Simulation summary

We ran r²SCAN+rVV10 on a (01-11)-oriented Na<sub>2</sub>Ba<sub>2</sub>Mg<sub>15</sub> surface [#166] and found that its surface energy is 0.7 J/m2.
We ran r²SCAN+rVV10 on WAs<sub>2</sub>Te<sub>2</sub>O<sub>10</sub> [#15] and found that its calculated density is 6.24 g/cm³, its energy relative to competing phases is 115 meV per atom and its cohesive energy E<sub>c</sub> is 4.59 eV/atom.
When an isolated Ru impurity in WMo<sub>3</sub> [#225] is calculated with r²SCAN, the E<sub>sol</sub>(Ru_W) is 0.66 eV, the solution energy of Ru on the W site at saturation is 0.72 eV, the volume change per Ru atom substituting for W is -2.0 Å³ and the binding energy E<sub>bind</sub> of the Ru–vacancy pair (Ru on the W sublattice) is 0.38 eV.
When LaScGe<sub>3</sub> [#194] is calculated with r²SCAN, the calculated density is 5.99 g/cm³, the energy relative to competing phases is 28 meV per atom, the cohesive energy E<sub>c</sub> is 4.71 eV/atom and the density of states at the Fermi level is 0.51 per eV per atom.
Measurements on Nb3B2 (P4/mbm) find a density of 7.95 g/cm³ (tetragonal, theoretical density). When Nb<sub>3</sub>B<sub>2</sub> [#127] is calculated with r²SCAN+rVV10, the calculated density is 7.90 g/cm³, the energy relative to competing phases is -34 meV per atom, the cohesive energy E<sub>c</sub> is 7.31 eV/atom and the density of states at the Fermi level is 0.27 per eV per atom.
We ran r²SCAN on an isolated Sn impurity in D03 Ta<sub>3</sub>W and found that its solution energy of Sn relative to its pure element is -0.13 eV, its solution energy of Sn at the solubility limit is 0.57 eV and its change in supercell volume due to one Sn atom is 5.3 Å³.
When the (11-21) surface of DyIr3B2 [P6/mmm] is calculated with the study of adsorption in HSE06 (starting from r²SCAN's structures), the hydrogen adsorption energy calculated with the HSE06 hybrid functional is -0.94 eV, the sulfur adsorption energy calculated with the HSE06 hybrid functional is -2.057 eV and the E<sub>ads</sub>(H) − E<sub>ads</sub>(S) (HSE06) is 1.11 eV.
We ran HSE06+D3 on AgMgGaTe3 [Cm] and found that its total magnetic moment per atom is 0.0 μB/atom.
When Rb2HgSnS4 [I-4] (no spin) is calculated with HSE, the heat of formation is -0.8 eV/atom.
When the (210) surface of Fe5Zn4 [I4/mmm] is calculated with r²SCAN, the surface energy is 1.7 J/m2.
When Mn2VO5 [Pnma] is calculated with HSE, the theoretical VBM–CBM gap is 1.6 eV.
When Pd<sub>3</sub>Sb<sub>2</sub>P [#36] is calculated with r²SCAN, the total magnetic moment per atom is 0.0 μB/atom.
When Sc<sub>2</sub>SnS [#166] is calculated with r²SCAN+rVV10, the calculated density is 4.86 g/cm³, the energy relative to competing phases is 79 meV per atom, the cohesive energy E<sub>c</sub> is 5.13 eV/atom and the density of states at the Fermi level is 0.59 per eV per atom.
When TlIn<sub>7</sub>(AsF<sub>6</sub>)<sub>8</sub> [#148] is calculated with HSE, the theoretical VBM–CBM gap is 4.7 eV.
We ran r²SCAN on the (211) surface of rock-salt ScN [Fm-3m] and found that its surface energy is 2.9 J/m2.
When D023 HfAl<sub>3</sub> is calculated with r²SCAN, the transport spin polarisation P<sub>t</sub> (negative for minority spin) is 0.00 %, the minimum plasma frequency over all directions is 3.67 eV, the ω<sub>p</sub> (maximum over directions) is 5.08 eV, the resistivity × mean free path (ρλ) is 17.8 10⁻¹⁶ Ω m², the minimum ρλ over the transport axes is 15.0 10⁻¹⁶ Ω m² and the worst-axis ρλ product is 28.9 10⁻¹⁶ Ω m².